DFT results

[DFT (LDA)] MoWSe4 (P-6m2), neutral H interstitial, 24-atom cell (remark: doubtful): net spin magnetization integrated over the cell = 0.029 Bohr magnetons, maximum site-projected spin moment = 0.004 Bohr magnetons
[SCAN] Ge3Si5 (Cm): reciprocal of the direction-averaged inverse hole effective mass = 0.181 m0
[DFT (LDA)] ordered Al0.75In0.25N (Pmmm): theoretical electronic band gap = 2.62 eV
[DFT-PBE] MgZnO2 (P3m1), neutral Zn-on-Mg antisite, 36-atom cell, from the pure elements: ΔE_f = 2.40 eV